Na4ScPa3Se8 (sodium scandium protactinium selenide) (R-3m, no. 166); r2SCAN+rVV10; unsigned on-site spin magnetic moment (Sc, w/ SOC): 0.20 μ_B; unsigned on-site spin magnetic moment (Pa, w/ SOC): 1.20 μ_B
F6 H2 Pb1 (C2/c, no. 15); r2SCAN+rVV10; E_hull: 42 meV/atom; cohesive energy (E_coh): 3.33 eV atom⁻¹; density: 5.48 g/cc; formation enthalpy with spin-orbit coupling: -1.841 eV atom⁻¹
La4InGa2 (R-3m); DFT-r2SCAN; formation enthalpy: -0.50 eV atom⁻¹
Cu5AlGe (copper aluminum germanide) (P4/mmm, no. 123); DFT-r2SCAN; Ge 4p electron count per atom (filled states): 3.5; centroid of the occupied Ge 4p PDOS (E_F = 0): -3.91 eV
LaRh2PdB (lanthanum rhodium palladium boride) (P4/mmm, no. 123); DFT-r2SCAN; EFG V_zz (La): -0.50 ×10²¹ V/m²; (V_xx − V_yy)/V_zz at the La site: 0.00; absolute value of eQV_zz/h at the lanthanum nucleus: 2.51 MHz; max. NQR freq. (La): 0.538 MHz; EFG V_zz (Rh): -4.71 ×10²¹ V/m²; (V_xx − V_yy)/V_zz at the Rh site: 0.81
Sr2Ni5Cu5 (Pmmm); DFT-r2SCAN; average atomic basin volume of strontium from Bader analysis: 16.6 Å^3; average atomic basin volume of nickel from Bader analysis: 14.8 Å^3; average atomic basin volume of copper from Bader analysis: 13.8 Å^3
La3RhIn3Si2 (lanthanum rhodium indium silicide) (P-62m, no. 189); DFT-r2SCAN; product of resistivity and electron mean free path along the least favourable axis: 59.5 ×10⁻¹⁶ Ω m²
Ba2Pd6PtSi (barium palladium platinum silicide) (C2/m, no. 12); DFT-r2SCAN; atomic volume: 21.4 Å^3/atom
F1 Ga1 Te1 (Pnnm, no. 58); DFT-HSE06; theoretical direct band gap: 3.05 eV; theoretical E_g (with SOC): 2.68 eV; theoretical direct gap E_g,dir with spin-orbit coupling included: 2.79 eV
intermetallic Ti2Ru3Al (P4/mmm, no. 123); DFT-r2SCAN; average interband ε₂ between 800 and 2500 nm: 9.7
P1 S4 Se3 Y8 (R-3m, no. 166); DFT-r2SCAN; intraband plasma frequency: 3.79 eV; Fermi-surface rms average of v_F: 5.54 ×10⁵ m/s; ρλ: 21.0 ×10⁻¹⁶ Ω m²; minimum plasma frequency: 3.58 eV; Drude plasma energy (maximum over directions): 3.89 eV; ρλ along the most favorable axis: 19.9 ×10⁻¹⁶ Ω m²
intermetallic ZrTi2Au (P4_2/mmc, no. 131); DFT-r2SCAN; product of resistivity and electron mean free path along the least favourable axis: 23.7 ×10⁻¹⁶ Ω m²
Rb2PtCl4 (rubidium platinum chloride) (P4/mmm, no. 123); r2SCAN+rVV10; EFG V_zz (Rb): 1.74 ×10²¹ V/m²; (V_xx − V_yy)/V_zz at the Rb site: 0.82; absolute value of eQV_zz/h at the rubidium nucleus: 5.63 MHz; max. NQR freq. (Rb): 3.11 MHz; EFG V_zz (Cl): 19.5 ×10²¹ V/m²; (V_xx − V_yy)/V_zz at the Cl site: 0.13
intermetallic Ti5WPd4 (P4/mmm, no. 123); DFT-r2SCAN; magnetization: 0.10 T; DOS spin polarization at E_F: -7 %
intermetallic V5Ga4 (P6_3/mcm, no. 193); DFT-r2SCAN; nearest-neighbour bond length d(V–Ga): 2.51 Å; first-neighbor distance r(V–V): 2.58 Å
Tl2CaMnI6 (thallium calcium manganese iodide) (R3, no. 146); r2SCAN+U+rVV10; largest on-site spin moment (sphere-integrated): 4.62 μ_B